Formula, Method, Remark, Result
interstitial H in non-crystalline In-W oxide of metal ratio In:W = 5:1, HISS, a learned potential made the glass; not checked against measurements; leaves out levels buried in the valence band, "site-to-site standard deviation of the filled KS defect state, q = -1, hydroxyl plus two trapped electrons 0.26 eV"
V_O in a-In-Ge-O (In:Ge = 5:1), HSE, "a learned potential made the glass; probably too shallow; leaves out levels buried in the valence band; some of its traps are shallow in r2SCAN, and may ionise in a larger cell", "σ(occupied KS defect level) over sites, q = 0 0.47 eV"
V_OH defect (one H inside an O vacancy) in a-In-Ga-Sn-O with In:Ga:Sn = 4:1:1, HSE06 (relaxed in HSE06), "a learned potential made the glass; not checked against measurements; leaves out levels buried in the valence band; some of its traps are shallow in r2SCAN, and may ionise in a larger cell", "σ(occupied KS defect level) over sites, q = -1 0.29 eV"